First-principles data

Ce2Te4O11Cl2 (P-1) | r2SCAN shifted to the HSE06 gap | refractive index at long wavelengths 2.06 | electronic permittivity 4.25 | refractive index at 589 nm 2.17 | birefringence at long wavelengths 0.178 | birefringence at 589 nm 0.221 | Abbe number 11